{"compound": "trigonal InAl3N4", "space_group": "#156", "system": "+2% uniaxial deformation along [0001]", "method": "DFT (r2SCAN)", "strain energy E_s [meV per atom]": 4.720, "uniaxial tensile stress (negative in compression) [GPa]": 6.702}
{"compound": "AlB2P3", "space_group": "P3m1", "system": "+0.75% uniaxial strain along [0001]", "method": "DFT (PBEsol)", "strain energy E_s [meV per atom]": 0.692, "uniaxial tensile stress (negative in compression) [GPa]": 1.976}
{"compound": "chalcopyrite copper indium ditelluride", "system": "-3% uniaxial deformation along [100]", "method": "DFT (r2SCAN)", "strain energy E_s [meV per atom]": 3.095, "uniaxial tensile stress (negative in compression) [GPa]": -1.049}
{"compound": "tetragonal SnGeS4", "space_group": "#82", "system": "(100) biaxial strain, ε = +3%", "method": "PET-OMAD-S (machine-learned potential)", "strain energy E_s [meV per atom]": 5.657, "average in-plane stress (σ_xx + σ_yy)/2 (tensile > 0) [GPa]": 1.127}
{"compound": "3R-moly disulfide", "system": "-2% uniaxial deformation along [1-100]", "method": "r2SCAN+D3(BJ)", "strain energy E_s [meV per atom]": 4.997, "uniaxial tensile stress (negative in compression) [GPa]": -4.520}
{"compound": "monoclinic Cu3Sn4", "space_group": "#12", "system": "+3.38% shear, axes [100] and [010]", "method": "PET-OMat-S (machine-learned potential)", "strain energy E_s [meV per atom]": 1.447, "shear stress τ [GPa]": 0.663}
{"compound": "NaBO2", "space_group": "Cmc21", "system": "-3% uniaxial strain along [010]", "method": "DFT (PBEsol)", "strain energy E_s [meV per atom]": 1.859, "uniaxial tensile stress (negative in compression) [GPa]": -1.421}
{"compound": "rhombohedral InGa3P3Sb", "space_group": "#160", "system": "(0001) biaxial strain, ε = -0.5%", "method": "DFT (PBEsol)", "strain energy E_s [meV per atom]": 0.545, "average in-plane stress (σ_xx + σ_yy)/2 (tensile > 0) [GPa]": -0.752}
{"compound": "tetragonal SnSi7", "space_group": "#115", "system": "(001) biaxial strain, ε = +0.5%", "method": "rVV10", "strain energy E_s [meV per atom]": 0.466, "average in-plane stress (σ_xx + σ_yy)/2 (tensile > 0) [GPa]": 0.709}
{"compound": "zinc-blende beryllium selenide", "space_group": "#216", "system": "+1.5% shear, axes [001] and [110]", "method": "DFT (PBEsol)", "strain energy E_s [meV per atom]": 0.798, "shear stress τ [GPa]": 0.996}
{"compound": "monoclinic Pb5SnTe6", "space_group": "#12", "system": "(100) biaxial strain, ε = +1.5%", "method": "DFT (r2SCAN)", "strain energy E_s [meV per atom]": 2.976, "average in-plane stress (σ_xx + σ_yy)/2 (tensile > 0) [GPa]": 0.911}
{"compound": "orthorhombic BaAsF", "space_group": "#63", "system": "(001) biaxial strain, ε = +1%", "method": "DFT (PBEsol)", "strain energy E_s [meV per atom]": 1.433, "average in-plane stress (σ_xx + σ_yy)/2 (tensile > 0) [GPa]": 0.990}
{"compound": "1T-hafnium(IV) selenide", "system": "-1% uniaxial deformation along [0001]", "method": "SCAN+rVV10", "strain energy E_s [meV per atom]": 0.409, "uniaxial tensile stress (negative in compression) [GPa]": -0.399}
{"compound": "Co2NiAl", "space_group": "P4/mmm", "system": "-1% uniaxial strain along [110]", "method": "PET-OMat-S (machine-learned potential)", "strain energy E_s [meV per atom]": 0.673, "uniaxial tensile stress (negative in compression) [GPa]": -1.985}
{"compound": "orthorhombic MgAl2O4 (magnesium aluminium oxide)", "space_group": "#63", "system": "under uniaxial strain of +2.25% in the [100] direction, other dimensions fixed", "method": "DFT (r2SCAN)", "strain energy E_s [meV per atom]": 6.546, "uniaxial tensile stress (negative in compression) [GPa]": 10.65}
{"compound": "orthorhombic Cd2SnO4 (dicadmium stannate)", "space_group": "#55", "system": "+2.25% uniaxial deformation along [001]", "method": "DFT (PBEsol)", "strain energy E_s [meV per atom]": 3.778, "uniaxial tensile stress (negative in compression) [GPa]": 4.205}
{"compound": "trigonal Mg2ZnAs2", "space_group": "#156", "system": "(0001) biaxial strain, ε = -1.5%", "method": "PET-MAD-S 1.6 (machine-learned potential)", "strain energy E_s [meV per atom]": 4.303, "average in-plane stress (σ_xx + σ_yy)/2 (tensile > 0) [GPa]": -2.357}
{"compound": "tetragonal AgZnVO4", "space_group": "#82", "system": "(100) biaxial strain, ε = +1.6%", "method": "DFT (r2SCAN)", "strain energy E_s [meV per atom]": 1.663, "average in-plane stress (σ_xx + σ_yy)/2 (tensile > 0) [GPa]": 1.098}
{"compound": "tetragonal ScAlN2", "space_group": "#115", "system": "(110) biaxial strain, ε = -1%", "method": "AM05", "strain energy E_s [meV per atom]": 1.342, "average in-plane stress (σ_xx + σ_yy)/2 (tensile > 0) [GPa]": -1.667}
{"compound": "orthorhombic Al2BP3", "space_group": "#44", "system": "(001) biaxial strain, ε = +1.5%", "method": "MACE-MPA-0 (machine-learned potential)", "strain energy E_s [meV per atom]": 2.845, "average in-plane stress (σ_xx + σ_yy)/2 (tensile > 0) [GPa]": 1.708}
{"compound": "monoclinic TlHfS2Cl", "space_group": "#11", "system": "under uniaxial strain of +3% in the [010] direction, other dimensions fixed", "method": "DFT (r2SCAN)", "strain energy E_s [meV per atom]": 6.645, "uniaxial tensile stress (negative in compression) [GPa]": 2.593}
{"compound": "orthorhombic ZnV2O6 (zinc metavanadate)", "space_group": "#38", "system": "(001) biaxial strain, ε = +2%", "method": "MACE-MPA-0 (machine-learned potential)", "strain energy E_s [meV per atom]": 5.932, "average in-plane stress (σ_xx + σ_yy)/2 (tensile > 0) [GPa]": 2.947}
{"compound": "MnFe2Co3", "space_group": "P4/mmm", "system": "-1.2% biaxial strain in the (110) plane", "method": "MEAM (force field)", "strain energy E_s [meV per atom]": 4.127, "average in-plane stress (σ_xx + σ_yy)/2 (tensile > 0) [GPa]": -4.895}
{"compound": "rhombohedral Pb3SnSe4", "space_group": "#166", "system": "(0001) biaxial strain, ε = -3%", "method": "DFT (r2SCAN)", "strain energy E_s [meV per atom]": 12.88, "average in-plane stress (σ_xx + σ_yy)/2 (tensile > 0) [GPa]": -2.431}
{"compound": "orthorhombic Si2CN4", "space_group": "#41", "system": "(001) biaxial strain, ε = -1%", "method": "r2SCAN+D4", "strain energy E_s [meV per atom]": 2.974, "average in-plane stress (σ_xx + σ_yy)/2 (tensile > 0) [GPa]": -3.526}
{"compound": "trigonal Ge3Si", "space_group": "#156", "system": "(0001) biaxial strain, ε = +1%", "method": "AM05", "strain energy E_s [meV per atom]": 2.437, "average in-plane stress (σ_xx + σ_yy)/2 (tensile > 0) [GPa]": 1.762}
{"compound": "triclinic I8BrCl3", "space_group": "#1", "system": "(100) biaxial strain, ε = -1.5%", "method": "rVV10", "strain energy E_s [meV per atom]": 1.075, "average in-plane stress (σ_xx + σ_yy)/2 (tensile > 0) [GPa]": -0.308}
{"compound": "tetragonal Ba3Sc2Cu2O5S2", "space_group": "#139", "system": "-2.25% uniaxial deformation along [001]", "method": "r2SCAN+D3(BJ)-ATM", "strain energy E_s [meV per atom]": 1.992, "uniaxial tensile stress (negative in compression) [GPa]": -1.730}
{"compound": "rhombohedral ScInSb2S6", "space_group": "#160", "system": "(0001) biaxial strain, ε = +1.5%", "method": "r2SCAN+rVV10", "strain energy E_s [meV per atom]": 4.186, "average in-plane stress (σ_xx + σ_yy)/2 (tensile > 0) [GPa]": 1.899}
{"compound": "GaAlBP3", "space_group": "P3m1", "system": "+0.75% biaxial strain in the (0001) plane", "method": "MACE-MPA-0 (machine-learned potential)", "strain energy E_s [meV per atom]": 1.068, "average in-plane stress (σ_xx + σ_yy)/2 (tensile > 0) [GPa]": 1.274}
{"compound": "tetragonal Ti3Pd5", "space_group": "#123", "system": "(110) biaxial strain, ε = +1.6%", "method": "HSE12s", "strain energy E_s [meV per atom]": 7.254, "average in-plane stress (σ_xx + σ_yy)/2 (tensile > 0) [GPa]": 4.501}
{"compound": "bcc columbium", "system": "(001) biaxial strain, ε = -1%", "method": "GFN1-xTB (tight binding)", "strain energy E_s [meV per atom]": 1.410, "average in-plane stress (σ_xx + σ_yy)/2 (tensile > 0) [GPa]": -1.285}